Calculated properties

Within PBEsol ΔSCF on r2SCAN+rVV10 geometries, an S atom (bonded to C, and to Ru of the surface) of intact adsorbed COS on clean Ru(0001) (coverage 0.99 per nm²) (remark: its lab check passed, but had no case like this; at best metastable, as a reacted form is lower) is found to have a binding energy of the S 2p3/2 photoemission line (zero at the Fermi level, calibrated using one measured line) of 163.54 eV.

Within r2SCAN ΔSCF on r2SCAN+rVV10 geometries, an S atom (in C2H6S; bonded to H and C, and to Zn of the surface; donating an H bond to S) of reacted EtSH (bonded to the surface, from which H2S came loose) on sphalerite-type ZnS(110) with one H2S for each top-layer Zn, one third of them dissociated into SH and H (coverage 0.82 per nm²) (remark: its lab check passed, but had no case like this; the surface is metastable, as it has a lower form; other products may be lower) is found to have a S 2p3/2 BE (vs. E_vac of the adsorbate-free surface, one-point calibration to experiment) of 168.29 eV, a binding energy offset of the sulfur 2p3/2 photoemission peak from the substrate's own peak of 1.92 eV, an initial-state component of the S 2p3/2 binding energy shift with respect to the substrate line of 1.07 eV and a final-state contribution to the S 2p3/2 core-level shift relative to the substrate peak of 0.85 eV.